Calculated properties

Q: What does r2SCAN meta-GGA give for strontium osmium boride (SrOs2B2) in Fddd?
A: The net magnetic moment is 0.0 μB per atom.

Q: What does r²SCAN+rVV10 give for lithium yttrium copper telluride (LiY2CuTe4) in R3m?
A: The net magnetic moment is 0.0 μB per atom.

Task: estimate the r2SCAN meta-GGA result for La2Pt4Ge3P in P4mm.
Answer: net magnetic moment 0.0 μB per atom

Task: estimate the r²SCAN+rVV10 result for barium calcium beryllium nitride (BaCaBe4N4) in P4/mcc.
Answer: net magnetic moment 0.0 μB per atom

Q: What does r²SCAN+rVV10 give for Tl3WO3F3 in R3?
A: The net magnetic moment is 0.0 μB per atom.

Task: estimate the r2SCAN meta-GGA result for Na2PtGe in Cmcm.
Answer: net magnetic moment 0.0 μB per atom

Q: What does r²SCAN+rVV10 give for lanthanum ruthenium arsenide (LaRu2As2) in I4/mmm?
A: The net magnetic moment is 0.0 μB per atom.

Task: estimate the r2SCAN meta-GGA result for ScPd6Al in Fm-3m.
Answer: net magnetic moment 0.0 μB per atom

Q: What does r²SCAN+U give for MoBAs2O9 in P4cc (remark: the magnetic order is undecided)?
A: The net magnetic moment is 0.0 μB per atom.

Task: estimate the DFT (PBE) result for rhombohedral nickel subsulphide.
Answer: net magnetic moment 0.0 μB per atom

Q: What does r2SCAN meta-GGA give for the Pu-Pb compound Pu3Pb in Pm-3m?
A: The net magnetic moment is 4.5 μB per atom.

Task: estimate the r²SCAN+U result for cadmium manganese oxide (CdMnO2) in P4/mmm.
Answer: net magnetic moment 0.0 μB per atom

Q: What does r2SCAN meta-GGA give for BaCaAl in P63/mmc?
A: The net magnetic moment is 0.0 μB per atom.

Task: estimate the DFT (PBE) result for CsTl2Cl3 in Cmcm.
Answer: net magnetic moment 0.0 μB per atom

Task: estimate the HSE06 hybrid DFT result for BeGeN2 in Pna2_1.
Answer: net magnetic moment 0.0 μB per atom

Task: estimate the r²SCAN+rVV10 result for yttrium bismuth selenide (YBiSe3) in Pna2_1.
Answer: net magnetic moment 0.0 μB per atom

Q: What does r2SCAN meta-GGA give for CsH in Fd-3m?
A: The net magnetic moment is 0.0 μB per atom.

Task: estimate the r2SCAN meta-GGA result for Cs2Cr7S8 in C2/m.
Answer: net magnetic moment 0.7 μB per atom

Task: estimate the r2SCAN meta-GGA result for MgMn6In4Ge2 in Amm2.
Answer: net magnetic moment 0.0 μB per atom

Q: What does optB86b-vdW give for thallium silver sulfide (TlAgS) in P2_1/m?
A: The net magnetic moment is 0.0 μB per atom.

Task: estimate the r²SCAN+U result for K2WF7 in C2221 (remark: the magnetic order is undecided).
Answer: net magnetic moment 0.1 μB per atom

Task: estimate the r2SCAN meta-GGA result for gallium aluminum telluride (GaAl3Te6) in P1.
Answer: net magnetic moment 0.0 μB per atom

Q: What does r2SCAN meta-GGA give for gadolinium platinum sulfide (Gd2Pt5S8) in P-4m2?
A: The net magnetic moment is 0.0 μB per atom.

Task: estimate the r2SCAN meta-GGA result for Fe2Ga2GeN5 in C2.
Answer: net magnetic moment 0.0 μB per atom

Task: estimate the DFT (PBE) result for magnesium sulphate (MgSO4) in Pc.
Answer: net magnetic moment 0.0 μB per atom

Q: What does DFT (PBE) give for chalcopyrite CuBSe2 in I-42d?
A: The net magnetic moment is 0.0 μB per atom.

Task: estimate the HSEsol result for Cs2ZnBrCl3 in P2_1/m.
Answer: net magnetic moment 0.0 μB per atom

Task: estimate the r²SCAN+rVV10 result for cesium gold uranium telluride (CsAuUTe3) in Cmcm (remark: the magnetic order is undecided).
Answer: net magnetic moment 0.0 μB per atom

Task: estimate the HSEsol result for CsMg4P3 in R-3m.
Answer: net magnetic moment 0.0 μB per atom

Task: estimate the r²SCAN+U result for Li2Ni2TeO6 in Cm.
Answer: net magnetic moment 0.0 μB per atom

Q: What does r2SCAN meta-GGA give for Hf2CN in R-3m?
A: The net magnetic moment is 0.0 μB per atom.

Q: What does r2SCAN meta-GGA give for chromium carbodiimide (Cr2(CN2)3) in C2/m?
A: The net magnetic moment is 0.0 μB per atom.